DFT results

r2SCAN+rVV10 run on P42/nmc tetragonal Hf0.5Zr0.5O2, Al on 12.5% of cation sites, compensating O vacancies on 3.12% of O sites, clamped to the polar phase's (111) plane at -2% biaxial strain, in its own lowest orientation, one quasi-random Hf14Zr14Al4O62 cell (remark: the tetragonal cell is distorted, and is tetragonal only on average) finished: effective coordination number (ECN) of O = 3.1, average bond distance of O to its bonded neighbors = 2.078 Å